Calculated properties

| Formula | System | Method | Remark | Result |
|---|---|---|---|---|
| amorphous SiBCN containing 8 atomic percent hydrogen (modeled as Si28B24N54C8H10) | reaction Si-N + H2O → Si-OH + H-N of one molecule with one Si-N bond, site-averaged over 3 representative bonds | r2SCAN on r2SCAN+rVV10 geometries | the same calculation in r2SCAN+rVV10 missed its lab check on reaction energies; the glass is a bond-switching model; this glass's gap and easiest reactions may be those of defects; many such bonds gave no path; at some sites the attacked bond doesn't fully break | energy of the product minus that of the free molecule plus the empty glass 1.03 eV |
| monoclinic HfO2(-111) hydroxylated to 2.3 bridged and 2.3 terminal OH groups/nm² | C atom (bonded to H and 3 F) of intact adsorbed CHF3, surface concentration Γ = 0.76 nm⁻² | r2SCAN ΔSCF on r2SCAN+rVV10 geometries | its lab check passed, but had no case like this; less sure, as electrons probably drifted into a level that the hole pulls down | C 1s BE (vs. E_vac of the adsorbate-free surface, one-point calibration to experiment) 297.68 eV |